[HSE06 on r2SCAN geometries] amorphous In-Ga oxide (In:Ga = 2:1), O atom (bonded to 4 In; 3.43 Å from the defect) at an O vacancy (charge 0; the missing O was bonded to 4 In; nearest metals In at 1.8 Å, In at 1.9 Å, In at 2.4 Å, In at 2.5 Å and Ga at 3.5 Å) (remark: such values missed their lab check; a learned potential made the glass): ¹⁷O quadrupolar coupling constant C_Q = 3.14 MHz
[r²SCAN] amorphous In-Ga-Zn oxide (In:Ga:Zn = 3:2:1), O atom (bonded to 1 In, 2 Ga and 1 Zn at 1.89 to 2.14 Å), defect-free, quenched sample 5 (remark: such values missed their lab check; a learned potential made the glass): ¹⁷O quadrupolar coupling constant C_Q = 2.83 MHz, η (EFG) = 0.58
[LAK on r2SCAN geometries] In-Ga-O in the amorphous phase (In:Ga at. ratio 1:1), O atom (bonded to 3 In and 1 Ga; 3.32 Å from the defect) at an O vacancy holding two H (charge +2; as one H on metal and a hydroxyl; the missing O was bonded to 2 In and 2 Ga; nearest metals Ga at 2.0 Å, In at 2.3 Å, Ga at 2.3 Å, In at 3.0 Å and In at 3.3 Å) (remark: such values missed their lab check; a learned potential made the glass): ¹⁷O quadrupolar coupling constant C_Q = 4.02 MHz
[r²SCAN] amorphous indium gallium zinc oxide with an atomic ratio of In:Ga:Zn = 5:1:3, O atom (bonded to 3 In and 1 Zn; 2.70 Å from the defect) at an O vacancy (charge +2; the missing O was bonded to 2 In and 2 Zn; nearest metals In at 2.1 Å, Zn at 2.4 Å, In at 2.6 Å, Zn at 2.8 Å and Zn at 2.8 Å) (remark: such values missed their lab check; a learned potential made the glass; includes a lasting rearrangement of the glass): ¹⁷O quadrupolar coupling constant C_Q = 2.40 MHz, η (EFG) = 0.81
[HSE06 on r2SCAN geometries] Ga-Zn-O in the amorphous phase (Ga:Zn at. ratio 1:1), O atom (bonded to 1 Ga and 3 Zn; 3.71 Å from the defect) at an O vacancy (charge +2; the missing O was bonded to 2 Ga and 1 Zn; nearest metals Ga at 1.9 Å, Zn at 2.0 Å, Ga at 2.7 Å, Ga at 3.3 Å and Zn at 3.4 Å) (remark: such values missed their lab check; a learned potential made the glass): ¹⁷O quadrupolar coupling constant C_Q = 3.27 MHz
[r²SCAN] amorphous form of Ga2O3, O atom (bonded to 3 Ga; 3.00 Å from the defect) at interstitial H (charge -1; as a hydroxyl; nearest metals Ga at 2.4 Å, Ga at 2.4 Å, Ga at 2.9 Å, Ga at 3.3 Å and Ga at 3.4 Å) (remark: such values missed their lab check; a learned potential made the glass; metals trap two of the electrons; includes a lasting rearrangement of the glass): ¹⁷O quadrupolar coupling constant C_Q = 4.39 MHz, η (EFG) = 0.27
[r²SCAN] amorphous indium gallium zinc oxide with an atomic ratio of In:Ga:Zn = 4:1:1, O atom (bonded to 4 In at 2.09 to 2.27 Å), defect-free, quenched sample 7 (remark: such values missed their lab check; a learned potential made the glass): ¹⁷O quadrupolar coupling constant C_Q = -1.55 MHz, η (EFG) = 0.69
[LAK on r2SCAN geometries] amorphous In-Ga-Zn oxide (In:Ga:Zn = 2:3:1), O atom (bonded to 4 Ga; 2.63 Å from the defect) at an O vacancy (charge 0; the missing O was bonded to 1 In, 2 Ga and 1 Zn; nearest metals In at 1.6 Å, Ga at 1.7 Å, Ga at 2.3 Å, Zn at 2.8 Å and Ga at 3.4 Å) (remark: such values missed their lab check; a learned potential made the glass; the sign means little, as η is near 1): ¹⁷O quadrupolar coupling constant C_Q = 3.37 MHz
[r²SCAN] Ga-Zn-O in the amorphous phase (Ga:Zn at. ratio 1:2), O atom (bonded to 2 Ga and 1 Zn; 2.92 Å from the defect) at an O vacancy (charge +2; the missing O was bonded to 3 Zn; nearest metals Zn at 2.1 Å, Zn at 2.7 Å, Zn at 2.7 Å, Ga at 3.2 Å and Zn at 3.3 Å) (remark: such values missed their lab check; a learned potential made the glass; includes a lasting rearrangement of the glass): ¹⁷O quadrupolar coupling constant C_Q = 4.73 MHz, η (EFG) = 0.44
[r²SCAN] Ga-Zn-O in the amorphous phase (Ga:Zn at. ratio 5:1), O atom (bonded to 2 Ga and 1 Zn; 3.08 Å from the defect) at interstitial H (charge -1; as a hydroxyl; nearest metals Ga at 2.3 Å, Ga at 2.4 Å, Ga at 2.6 Å, Ga at 2.7 Å and Zn at 3.1 Å) (remark: such values missed their lab check; a learned potential made the glass; metals trap two of the electrons): ¹⁷O quadrupolar coupling constant C_Q = 5.22 MHz, η (EFG) = 0.88
[HSE06 on r2SCAN geometries] Ga-Zn-O in the amorphous phase (Ga:Zn at. ratio 1:5), O atom (of a hydroxyl; neighbours Zn at 1.97 Å (which has 4 O), Zn at 2.04 Å (4 O), Zn at 2.12 Å (5 O); H at 0.987 Å; 0.99 Å from the defect) at interstitial H (charge +1; as a hydroxyl; nearest metals Zn at 2.4 Å, Zn at 2.4 Å, Zn at 2.5 Å, Zn at 2.5 Å and Zn at 2.7 Å) (remark: such values missed their lab check; a learned potential made the glass): ¹⁷O quadrupolar coupling constant C_Q = -5.21 MHz, η (EFG) = 0.20
[r²SCAN] In-Ga-O in the amorphous phase (In:Ga at. ratio 1:5), O atom (bonded to 1 In and 2 Ga; 2.65 Å from the defect) at interstitial H (charge +1; as a hydroxyl; nearest metals Ga at 2.3 Å, Ga at 2.5 Å, Ga at 2.6 Å, Ga at 3.0 Å and Ga at 3.2 Å) (remark: such values missed their lab check; a learned potential made the glass; the sign means little, as η is near 1): ¹⁷O quadrupolar coupling constant C_Q = -4.90 MHz, η (EFG) = 0.98
[HSE06 on r2SCAN geometries] amorphous In-Ga-Zn oxide (In:Ga:Zn = 3:1:1), O atom (bonded to 3 In and 1 Zn; 3.29 Å from the defect) at an O vacancy (charge 0; the missing O was bonded to 2 In and 1 Ga; nearest metals In at 1.6 Å, Ga at 1.7 Å, In at 2.2 Å, In at 3.1 Å and Zn at 3.5 Å) (remark: such values missed their lab check; a learned potential made the glass): ¹⁷O quadrupolar coupling constant C_Q = -1.77 MHz
[HSE06 on r2SCAN geometries] amorphous In-Ga oxide (In:Ga = 3:1), O atom (bonded to 3 In; 3.57 Å from the defect) at interstitial H (charge -1; as H on metal; nearest metals In at 1.8 Å, In at 2.3 Å, Ga at 2.4 Å, Ga at 2.6 Å and Ga at 2.9 Å) (remark: such values missed their lab check; a learned potential made the glass; it may ionize in a larger cell; usually not the lowest form at this charge): ¹⁷O quadrupolar coupling constant C_Q = 5.37 MHz
[LAK on r2SCAN geometries] amorphous indium gallium zinc oxide with an atomic ratio of In:Ga:Zn = 10:1:1, O atom (bonded to 4 In; 2.94 Å from the defect) at an O vacancy with one H 3.1 Å away (charge -1; as H on metal; the missing O was bonded to 4 In; the metals nearest to the vacant site are In at 1.7 Å, In at 1.9 Å, In at 2.2 Å, In at 3.1 Å and In at 3.7 Å) (remark: such values missed their lab check; a learned potential made the glass; it may ionize in a larger cell; metals trap two of the electrons, and in HSE06 such forms are almost never as stable as charge +1): ¹⁷O quadrupolar coupling constant C_Q = -2.64 MHz
[r²SCAN] amorphous indium gallium zinc oxide with an atomic ratio of In:Ga:Zn = 1:2:1, O atom (bonded to 1 In and 2 Ga; 2.68 Å from the defect) at interstitial H (charge -1; as H on metal; nearest metals Ga at 1.5 Å, Zn at 2.3 Å, Ga at 3.1 Å, Ga at 3.2 Å and Ga at 3.2 Å) (remark: such values missed their lab check; a learned potential made the glass; usually not the lowest form at this charge): ¹⁷O quadrupolar coupling constant C_Q = 6.06 MHz, η (EFG) = 0.17